Computed values

According to VASP (HSE06 single points, Freysoldt), polar HfO₂ with an O_3c vacancy next to Ti and Sc (Δμ(O) = −4.5 eV) has a first-electron optical trap depth of 3.70 eV and an E_B of 1.16 eV.